DFT results

SevenNet-l3i5 (machine-learned potential) predicts that a (11-20)-oriented ordered Mg0.25Zn0.75O surface (P3m1, no. 156) (film thickness 6.6 Å) has a γ_surf of 1.0 J/m^2. PBE0 gives a lead-on-aluminum substitution in Al1 B2 P3 (P3m1, no. 156) (sublattice concentration 1/4) (remark: doubtful) a total magnetization of the cell of 0.500 μB and a largest local magnetic moment (spin contribution) of 0.116 μB. PBE+D3 predicts that a (110)-oriented Li1 Zn1 surface (Pm-3m, no. 221) (film thickness 6.4 Å) has an average DOS within approximately ±0.2 eV of the Fermi level of 0.333 states/eV per atom. HSE predicts that a sheet of Si3H has a valence band maximum below the vacuum level of 5.2 eV.